Task: estimate the r2SCAN result for a Zn atom (neighbours O at 2.01, 2.01, 2.05 and 2.07 Å; H at 1.69 Å; nearest metal Ga at 2.86 Å; 1.69 Å from the defect) at interstitial H (charge 0; as H on metal; nearest metals Zn at 1.7 Å, Zn at 1.7 Å, Zn at 2.6 Å, Zn at 2.8 Å and Zn at 3.1 Å) in amorphous In-Ga-Zn oxide (In:Ga:Zn = 2:1:3) (remark: a learned potential made the glass; this form is never the stable one in HSE06).
Answer: s-channel spin population in the atom's projector augmented-wave sphere -0.007 electrons, p component of the local spin magnetization in the PAW sphere -0.005 electrons and nd↑ − nd↓ in the atom's PAW sphere 0.077 electrons

Q: What does r²SCAN+rVV10 on r²SCAN geometries give for the recoil ejection of SiF from the surface of dimerized Si(100) (2×1) carrying 1.7 F atoms/nm² on former H sites of an adlayer of one H per dimer atom (kick along the outward normal to the group SiF as a whole, which has 3 Si-Si bonds to the surface and whose Si lies 1.51 Å below the highest atom, 1.18 nm² cell at 0 K) (remark: the same calculation in r2SCAN missed its lab check on differences between elements' cohesive energies)?
A: The E_removal (neutral SiF to infinite separation, unrelaxed) is 6.58 eV.

Q: What does r²SCAN-D4/SMD//B3LYP-D4 give for Ge-H bond oxidation by H2O2 in water (SiGe cluster model GeH(SiH3)(OH)-H) (3 further explicit waters, etchant at 1 mol/L, one-step oxidation) (remark: this method missed its lab check; the change with temperature is unreliable; B3LYP-D4 and ωB97M-V disagree, so the saddle may be misplaced; ωB97M-V's barriers for Ge and SiGe are far above those from measured etch rates)?
A: The common logarithm of the transition-state theory (TST) rate per bond per second in 1 molar etchant at 80 °C is -0.9.

Q: What does PBE0-D3(BJ)//ωB97X-D3(BJ) (ωB97X-V for some structures) give for the reactant complex of the gas-phase oxidative addition CoCp(CO) + SiH2Cl2 → Co(SiH2Cl)CpCl(CO) (triplet) (remark: not checked against measurements)?
A: The enthalpy change from the free reactants at 298 K is -14.6 kJ mol⁻¹.

Task: estimate the LAK on r²SCAN geometries result for Al-doped ZnO (P63mc, 6.25% of Zn sites substituted, 2.6×10²¹ cm⁻³) (periodic array of neutral dopants, at the undoped r2SCAN lattice, no spin-orbit coupling) (remark: not checked against measurements).
Answer: band velocity renormalization v/v_undoped at the Fermi surface (corrected for Brillouin-zone folding) 0.99, spectral weight of the unfolded band at the Fermi surface 96 %, Al-projected weight of the band at EF 1.7 % and contribution of the replaced host atom to the band at the Fermi surface before doping 2.7 %

Task: estimate the transition-state theory on optB88-vdW//r²SCAN+rVV10 result for (2,4-dimethylpentadienyl)(ethylcyclopentadienyl)ruthenium adsorbed on a full inhibitor layer of (dimethylamino)trimethylsilane (bound by SiMe3(NMe2) + H* → SiC3H9* + C2H7N; 0.7 per nm²) on SiOCH, modeled as methylated amorphous SiO2 with 2.8 Si-CH3 and 1.4 OH per nm² (1.45 nm² cell, gas at 10 Pa) (remark: not checked against measurements; one patch of a glass that a learned potential made; the slab may have a lower form; with estimated vibrations).
Answer: lg θeq for molecular adsorption at 250 °C, with no reactions considered -7.0

Q: What does r2SCAN give for a Zn atom (with a share of the trapped electrons; neighbours O at 1.99, 2.00 and 2.00 Å; nearest metal In at 2.59 Å; 4.65 Å from the defect) at interstitial H (charge -1; as a hydroxyl; nearest metals Zn at 2.4 Å, Zn at 2.7 Å, In at 2.7 Å, In at 2.7 Å and In at 2.8 Å) in amorphous In-Ga-Zn oxide (In:Ga:Zn = 1:3:6) (remark: a learned potential made the glass; metals trap two of the electrons, and in HSE06 such forms are almost never as stable as charge +1; includes a lasting rearrangement of the glass)?
A: The increase in s-electron count within the atomic sphere relative to the same atom without the defect is 0.06.

Q: What does r2SCAN give for Mo at the coincidence interface of Ru(0001) with Ta-terminated WC-type TaN(0001) (substituting on the most open Ru site, one solute atom per 1.01 nm², matched at 16:13 surface cells, rotated by 13.9°, TaN strained by 2.2% and 2.2%) (remark: not checked against measurements; an idealized interface, with no sites tried inside the TaN)?
A: The ΔE_seg (bulk Ru substitutional reference, negative = exothermic segregation) is 0.17 eV.

Q: What does CCSD(T)//ωB97X-D3(BJ) give for the gas-phase dissociative ionization e⁻ + BBr3(OMe2) → BBr2(OMe2) + Br⁺ + 2 e⁻ (remark: not checked against measurements)?
A: The 0 K thermochemical limit for the reaction is 15.72 eV.

Q: What does optB88-vdW//rev-vdW-DF2 give for the reaction RhF6(g) + 3 chd(g) → Rh(s) + 3 C6H6(g) + 6 HF(g) (chd: 1,3-cyclohexadiene) (remark: this method missed its lab check, putting depositions too far uphill)?
A: The electronic reaction energy ΔEr is -7.61 eV, the reaction free energy at 200 °C with each gas at 1 bar is -11.02 eV, the reaction free energy at 300 °C with each gas at 1 bar is -11.68 eV and the reaction free energy at 400 °C with each gas at 1 bar is -12.35 eV.

Q: What does ωB97M-V//ωB97X-D3(BJ) give for gaseous C2F5I (name: pentafluoroiodoethane)?
A: The contribution of iodine 5p atomic orbitals to the molecular orbital that loses an electron on vertical ionization is 96 % and the r_rms (ionized orbital, vertical ionization) is 1.5 Å.

Task: estimate the rev-vdW-DF2 result for CH3CH2CH2CH(ads) → CH3CH2CH2C(ads) + H(ads) on TiSi(210) (Si termination, b < c < a setting) (remark: not checked against measurements).
Answer: ΔE of reaction with adsorbates at infinite separation 0.39 eV

Q: What does rev-vdW-DF2 with HSE06 band edges give for a lithium-for-indium substitution in InAs (with the pure elements as reservoirs) (remark: not checked against measurements)?
A: The defect formation energy at mid-gap is 0.92 eV and the q minimizing the formation energy E_f(q) at EF = Eg/2 above the VBM is -2 e.

Task: estimate the LDA result for polar orthorhombic (Pca21) HfO2 with Y on 6.25% of the cation sites and compensating vacancies on 1.56% of the O sites, with the dopants filling adjacent cation planes in turn, normal to the polar phase's c axis (stress-free, Hf30Y2O63 cell, single domain, axis 1 the long one and 3 along the polarization as counted from fluorite) (remark: not checked against measurements).
Answer: piezoelectric charge coefficient (d33) -2.7 pm/V, piezoelectric charge coefficient (d31) -0.8 pm/V, piezoelectric charge coefficient (d32) -2.3 pm/V, piezoelectric charge coefficient (d15) -1.0 pm/V, piezoelectric charge coefficient (d24) 7.7 pm/V and effective piezoelectric coefficient d33,f of a clamped film along c -3.72 pm/V

Task: estimate the rev-vdW-DF2 result for isolated Cd atom on substrate-free 1H-TaS2 single layer with a through-thickness S divacancy, one S atom missing from each face at the same lateral site (where it lands).
Answer: electrons lost by Cd according to Bader charge analysis 0.32 e, local magnetic moment on the Cd atom from Hirshfeld partitioning 0.00 Bohr magnetons, net magnetic moment (spin) 0 Bohr magnetons and nearest-neighbour Cd–Ta distance 2.99 Å

Q: What does LDA give for o-Hf0.25Zr0.75O2 (Pca2₁, polar) with 4.69% of O sites vacant and uncompensated (stress-free, one quasi-random Zr24Hf8O61 cell, uniform polarization reversal with oxygen crossing the cation planes, through Pbcm) (remark: not checked against measurements)?
A: The energy barrier to polarisation reversal, ΔEb is 96.9 meV per formula unit, the end-point energy difference of the switching path (final minus initial) at fixed dopant arrangement is 3.1 meV per formula unit and the spontaneous polarisation along c, taken as half the switched charge is 62.8 μC cm⁻².

Q: What does LDA give for rutile TiO2 ((111) film strained 25% of the way to the lattice of IrO2, space group C2/m, the ideal rutile cell's axes a ≤ b) (remark: the same calculation in r2SCAN+rVV10 missed its lab check; r2SCAN+rVV10 missed a lab check of how strain shifts anatase's soft mode; undoped rutile TiO2 comes out much too soft)?
A: The soft phonon frequency for polarization along a is 104 cm⁻¹, the b-axis soft-mode frequency is 104 cm⁻¹, the soft-mode frequency (E ∥ c) is 81 cm⁻¹, the soft-mode fraction of the ionic dielectric constant along a is 0.58, the soft-mode share of the b-axis lattice permittivity is 0.58 and the fractional soft-mode contribution to ε_ion along c is 0.37.

Q: What does CCSD(T)//PBE0-D3(BJ) give for the gas-phase reaction MoO2I2 → MoOI2 + O (remark: not checked against measurements)?
A: The bond-breaking enthalpy at 298 K is 585.9 kJ mol⁻¹.

Task: estimate the r²SCAN + SOC result for BaPtP (space group P213) (r2SCAN structure).
Answer: average Fermi velocity 2.83 ×10⁵ m/s

Task: estimate the RPBE//r²SCAN+rVV10 result for the reaction N-H* + Hf(NMe2)4 → N-Hf(NMe2)3* + HNMe2 (first ligand exchange) on amorphous Si3N4 with 4.3 NH2 and 4.3 NH per nm² (1.16 nm² cell) (remark: r2SCAN+rVV10 missed its lab check on barriers; its edge-sharing tetrahedra may be unusually reactive; one patch of a glass that a learned potential made).
Answer: TS energy vs. separated reactants 1.43 eV, energy barrier of the reverse surface reaction, from adsorbed products 0.41 eV and overall energy barrier including desorption (largest rise from any state to a later one) 1.43 eV

Q: What does harmonic transition-state theory on optB88-vdW//rev-vdW-DF2 give for *CH3C(CH)C(CH)CH3 → *CH3C(C)C(CH)CH3 + *H over Ru(10-11) (remark: the same calculation in rev-vdW-DF2 missed its lab check on barriers)?
A: The log10(k1/s⁻¹), forward step, T = 200 °C is 10.7, the log10(k1/s⁻¹), forward step, T = 300 °C is 11.1, the log10(k1/s⁻¹), forward step, T = 400 °C is 11.5 and the log10(k_rev/s⁻¹) at 300 °C, per site at unit coverages is 5.1.

Task: estimate the r²SCAN+rVV10 result for tetragonal (P42/nmc) ZrO2:Ba with Ba at a cation-site fraction of 3.12% and compensating V_O at an O-site fraction of 1.56% (clamped to the polar phase's (001) plane at 0% biaxial strain, in its own lowest orientation, one quasi-random Zr31BaO63 cell) (remark: not checked against measurements).
Answer: min(apc, bpc, cpc) 5.062 Å, intermediate pseudo-cubic cell parameter 5.109 Å and largest pseudocubic lattice parameter 5.291 Å

Task: estimate the r2SCAN result for an Sr atom inserted into amorphous SiO2 (Fermi level at mid-gap) (remark: not checked against measurements; a learned potential made the glass).
Answer: most stable charge state 2 e

Task: estimate the HSE06 result for a nickel-for-silicon substitution in Si2ON2 (space group No. 36).
Answer: nearest-neighbour Ni–O distance, charge state -2 1.87 Å and displacement of Ni from the lattice site in charge state -2 0.20 Å

Q: What does r²SCAN+rVV10 with HSE06 band edges give for Y on Hf's site in 1T-HfS2 (space group P-3m1) (with the pure elements as reservoirs) (remark: not checked against measurements)?
A: The defect formation energy at mid-gap is -0.12 eV and the q minimizing the formation energy E_f(q) at EF = Eg/2 above the VBM is -1 e.

Q: What does HSE06 ΔSCF on r²SCAN+rVV10 geometries give for an O atom (bonded to C, and to Hf of the surface; accepting an H bond from O) of intact adsorbed acetylacetone (enol) on clean (001) face of HfO2 in the monoclinic phase (coverage 0.95 per nm²) (remark: its lab check passed, but had no case like this; the surface is metastable, as it has a lower form; at best metastable, as a reacted form is lower; a bond of the surface opens)?
A: The binding energy Eb of the oxygen 1s level with respect to the vacuum level of the surface without adsorbates (calibrated to one measured line) is 537.37 eV and the O 1s relative binding energy (substrate line set to zero) is 1.32 eV.

Task: estimate the r²SCAN+rVV10//rev-vdW-DF2 result for CHCHCHCHCCH on N/Ti-terminated TiN(100) (remark: the same calculation in rev-vdW-DF2 missed its lab check).
Answer: formation energy relative to CH4(g) and H2(g) 9.27 eV

Task: estimate the LAK with a full core hole on r²SCAN geometries result for an O atom (of a hydroxyl; neighbours In at 2.18 Å (which has 5 O), In at 2.23 Å (6 O), In at 2.52 Å (6 O); H at 0.970 Å; 0.97 Å from the defect) at interstitial H (charge +1; as a hydroxyl; nearest metals In at 2.6 Å, In at 2.6 Å, In at 2.8 Å, Ga at 3.3 Å and In at 3.3 Å) in amorphous InGaZnO4 (remark: such values missed their lab check; a learned potential made the glass).
Answer: O K-edge NEXAFS onset shift referenced to the same atom without the defect 2.18 eV and O K-edge XAS spectral centroid relative to that of the same atom in the absence of the defect 0.84 eV

Q: What does LAK ΔSCF on r²SCAN geometries give for an N atom (bonded to 5 Ti at 2.01 to 2.24 Å; in the electrode's outer plane) in a stack of m-phase ZrO2(010) film between TiN(001) contacts with 5.5 added oxygen atoms per square nanometer (remark: atoms' shifts narrowly missed their lab check; one small model of the interface)?
A: The N 1s CEBE (zero at EF, scale calibrated to one measured line) is 396.34 eV and the N 1s binding energy shift relative to the average peak position in the electrode interior is -0.78 eV.

Q: What does r2SCAN give for Li5Tl2 (space group No. 166)?
A: The a (hexagonal axes) is 4.696 Å and the c-axis length of the hexagonal unit cell is 20.384 Å.

Task: estimate the ωB97M-V//ωB97X-D3(BJ) result for F loss from WF4Cl2⁺ to give WF3Cl2⁺ in the gas phase (remark: not checked against measurements).
Answer: reaction energy for dissociation at 0 K 1.96 eV

Q: What does TASK give for SrPd5 (space group No. 191) (remark: not checked against measurements)?
A: The ballistic conductance per unit area across the (0001) plane is 0.819 ×10¹⁵ S/m², the ballistic conductance per unit area across the (10-10) plane is 0.562 ×10¹⁵ S/m², the ballistic conductance per unit area across the (11-20) plane is 0.572 ×10¹⁵ S/m², the ballistic conductance per unit area across the (10-11) plane is 0.792 ×10¹⁵ S/m² and the orientation-averaged ballistic conductance per unit area is 0.712 ×10¹⁵ S/m².